First-principles data

With HISS+SOC, we obtain for a (001) slab of Sc<sub>4</sub>BBi<sub>2</sub> (I4/mmm, No. 139) (7.5 Å film) an electronic DOS in a window of about ±0.2 eV centered on the Fermi energy of 0.695 states/eV per atom. With r2SCAN, we obtain for La<sub>2</sub>Pd<sub>2</sub>SiAs (P-6m2, No. 187) a formation energy of -1.2 eV/atom.